Compound	Symmetry	Method	Energy of formation [eV/atom]
BiCa2At	R-3m, rhombohedral	r2SCAN+rVV10	-1.3
Ga4PtRh7	P-1, triclinic	r2SCAN	-0.4
Np2LiKCl8	P-1, triclinic	r2SCAN+rVV10	-2.3
C14H14N2O4	P-1, triclinic	r2SCAN+rVV10	-0.3
KNa5Br6	C2/m	r2SCAN+rVV10	-1.8
La6AgIn5	Cmmm	r2SCAN	-0.6
Co5Mg2SiB2	P4/mbm, tetragonal	r2SCAN	-0.3
Co2Hf3Sc	Pmc2_1, orthorhombic	r2SCAN	-0.2
Au2IrSc4	R-3m, rhombohedral	r2SCAN	-0.8
PtRhFeMo	I-4m2, tetragonal	r2SCAN	-0.2
C6H6CdN10O2S	P-1	r2SCAN+rVV10	0.0
InCrB2F8	C2/m, monoclinic	r2SCAN+U	-2.6
LiUTa2N4	P2/m	r2SCAN	-1.4
BaSr6Ag2	C2/m	r2SCAN	-0.1
Y2PIBr	P3m1, trigonal	r2SCAN+rVV10	-1.9
IrRuMn2Ti2Si2	P-4m2, tetragonal	r2SCAN	-0.7
η-Co2Mo4C	-	r2SCAN	0.0
ZnAg2Cu	P4mm, tetragonal	r2SCAN	0.0
Al2RhZr6	P-62m, hexagonal	r2SCAN	-0.5
LaRuSn	Pnma	r2SCAN	-0.6
CuPd4La2Si3	P-4m2, tetragonal	r2SCAN	-0.8
ZnCu3La2	Fmmm, orthorhombic	r2SCAN	-0.2
SrNa4Cl6	Cmcm, orthorhombic	r2SCAN	-2.3
Al2PdV	P4/mmm, tetragonal	r2SCAN	-0.6